Task: estimate the RPBE result for a vacancy of Se next to interstitial H in 2H-WSe2 (P63/mmc) (2H polytype, at the measured lattice, charge 0, Cs symmetry).
Answer: ⟨d(H–W)⟩ over 2 W neighbors of the defect H 1.919 angstrom